Simulation summary

Compound  System  Theory  Remark  Core-level Mo 3d5/2 binding energy (from the Fermi level, calibrated to one measured line) [eV]  Core-level Mo 3d5/2 binding-energy shift (relative to the substrate's own line) [eV]
bare Mo(110) surface  Mo atom (bonded to 10 C, and to 3 Mo of the surface) of intact adsorbed Mo(C6H6)2, θ = 0.89 nm⁻²  RPBE ΔSCF on r²SCAN+rVV10 geometries  its lab check passed, but had no case like this; partly dissociated, with a bond stretched by over 18%; at best metastable, as a reacted form is lower; less sure for a transition metal in a compound  227.99  0.10